DFT results

CdCu2O3 (space group P2/m) / PBEsol+DMFT / computed band gap: 1.06 eV
(100) In2Ga3Sb5 surface (space group I-4m2), 4.4 Å film / DFT-HSE06 / computed band gap: 1.29 eV [experimental value: bulk Ga0.6In0.4Sb (alloy, F-43m): band gap 0.4 eV (polycrystal, 300 K, electrical and optical)]
ScRhPtIn (space group I-4m2) / HSE12s / computed band gap: 0.00 eV
Li2UN2 (space group P-3m1), (11-20) surface, 5.2 Å film / PBEsol+SOC (remark: doubtful) / computed band gap: 0.00 eV
(10-10) BaO surface (space group P6_3/mmc), 7.8 Å film / DFT-PBEsol / computed band gap: 1.74 eV [experimental value: bulk BaO (rocksalt, Fm-3m): band gap 4.0 eV]
(010) Cd5S3Se2 surface (space group Cm), 8.4 Å film / optB88-vdW / computed band gap: 1.67 eV
(001) CoPd2Ni5 surface (space group Immm), 7.5 Å film / DFT-r2SCAN / computed band gap: 0.00 eV
Fr2Se, thin (110)-oriented layer, about 15 Å thick, with K for the outermost Fr / HSE12 / computed band gap: 2.24 eV
BaCaZn (space group I4mm) / DFT-r2SCAN / computed band gap: 0.00 eV
(11-20) Y2C surface (space group P-3m1), 8.9 Å film / MS-B86bl / computed band gap: 0.00 eV [experimental value: bulk Y2C (R-3m): band gap 0 eV (metallic, no gap)]
(110) MnAu2Zn surface (space group Fm-3m), 6.6 Å film / DFT-r2SCAN / computed band gap: 0.00 eV
(100) TiTa surface (space group P4/nmm), 8.2 Å film / DFT-PBEsol / computed band gap: 0.00 eV
NbVO5 (space group P-1) / DFT-HSE06 / computed band gap: 3.37 eV
(010) Au2Ag3 surface (space group Immm), 4.1 Å film / DFT-PBEsol / computed band gap: 0.00 eV
Mg2Pb2Se3Te (space group P1) / HISS+SOC / computed band gap: 1.15 eV
(110) Ti4FeZn surface (space group P4/mmm), 10.4 Å film / DFT-HSE06 / computed band gap: 0.00 eV